{"formula": "monoclinic MgPdTi₆S₁₂", "sg": "C2/m, no. 12", "xc": "r2SCAN meta-GGA", "Drude plasma frequency [eV]": 1.99, "root-mean-square Fermi velocity [×10⁵ m/s]": 2.37, "figure of merit ρ0λ [×10⁻¹⁶ Ω m²]": 32.3, "smallest principal plasma frequency [eV]": 1.46, "highest plasma frequency ωp in any direction [eV]": 2.29, "ρλ product along the best axis [×10⁻¹⁶ Ω m²]": 26.0}
{"formula": "orthorhombic BaZnSi₂", "sg": "Pnma, no. 62", "xc": "r2SCAN meta-GGA", "Drude plasma frequency [eV]": 1.56, "root-mean-square Fermi velocity [×10⁵ m/s]": 3.86, "figure of merit ρ0λ [×10⁻¹⁶ Ω m²]": 83.8, "smallest principal plasma frequency [eV]": 1.21, "highest plasma frequency ωp in any direction [eV]": 2.09, "ρλ product along the best axis [×10⁻¹⁶ Ω m²]": 50.4}
{"formula": "monoclinic MnPdTiSe₄", "sg": "Cm, no. 8", "xc": "r2SCAN meta-GGA", "Drude plasma frequency [eV]": 2.44, "root-mean-square Fermi velocity [×10⁵ m/s]": 3.08, "figure of merit ρ0λ [×10⁻¹⁶ Ω m²]": 27.2, "smallest principal plasma frequency [eV]": 2.01, "highest plasma frequency ωp in any direction [eV]": 2.78, "ρλ product along the best axis [×10⁻¹⁶ Ω m²]": 22.3}
{"formula": "tetragonal Zr₃Ru₂Pt", "sg": "P4/mmm, no. 123", "xc": "r2SCAN meta-GGA", "Drude plasma frequency [eV]": 4.86, "root-mean-square Fermi velocity [×10⁵ m/s]": 4.98, "figure of merit ρ0λ [×10⁻¹⁶ Ω m²]": 11.1, "smallest principal plasma frequency [eV]": 4.52, "highest plasma frequency ωp in any direction [eV]": 5.47, "ρλ product along the best axis [×10⁻¹⁶ Ω m²]": 8.69}
{"formula": "monoclinic Mg₅Cu", "sg": "C2/m, no. 12", "xc": "r2SCAN meta-GGA", "Drude plasma frequency [eV]": 6.97, "root-mean-square Fermi velocity [×10⁵ m/s]": 10.6, "figure of merit ρ0λ [×10⁻¹⁶ Ω m²]": 11.2, "smallest principal plasma frequency [eV]": 6.69, "highest plasma frequency ωp in any direction [eV]": 7.34, "ρλ product along the best axis [×10⁻¹⁶ Ω m²]": 10.2}
{"formula": "ErNiBC", "sg": "P4/nmm", "xc": "r2SCAN meta-GGA", "Drude plasma frequency [eV]": 3.51, "root-mean-square Fermi velocity [×10⁵ m/s]": 5.96, "figure of merit ρ0λ [×10⁻¹⁶ Ω m²]": 24.8, "smallest principal plasma frequency [eV]": 3.50, "highest plasma frequency ωp in any direction [eV]": 3.53, "ρλ product along the best axis [×10⁻¹⁶ Ω m²]": 23.3}
{"formula": "monoclinic ScPtSi₃", "sg": "P2/m, no. 10", "xc": "r2SCAN meta-GGA", "Drude plasma frequency [eV]": 3.76, "root-mean-square Fermi velocity [×10⁵ m/s]": 6.10, "figure of merit ρ0λ [×10⁻¹⁶ Ω m²]": 22.9, "smallest principal plasma frequency [eV]": 2.25, "highest plasma frequency ωp in any direction [eV]": 4.69, "ρλ product along the best axis [×10⁻¹⁶ Ω m²]": 15.2}
{"formula": "orthorhombic Er₅Ni₂In₄", "sg": "Pbam, no. 55", "xc": "r2SCAN meta-GGA", "Drude plasma frequency [eV]": 3.01, "root-mean-square Fermi velocity [×10⁵ m/s]": 3.61, "figure of merit ρ0λ [×10⁻¹⁶ Ω m²]": 21.8, "smallest principal plasma frequency [eV]": 1.75, "highest plasma frequency ωp in any direction [eV]": 4.23, "ρλ product along the best axis [×10⁻¹⁶ Ω m²]": 12.6}